hybrid DFT (HSE06) predicts that C2Na2O5 (Amm2, #38) has a net magnetic moment of 0.00 μB/atom.

DFT (r2SCAN) gives CaCu2Sn2 (P4/nmm, #129) a net magnetic moment of 0.00 μB/atom.

DFT (r2SCAN) predicts that Cs3ZnCl5 (I4/mcm) has a net magnetic moment of 0.00 μB/atom.

DFT (r2SCAN) predicts that B5MnNb4 (Cmcm, #63) (remark: the magnetic order is undecided) has a net magnetic moment of 0.24 μB/atom.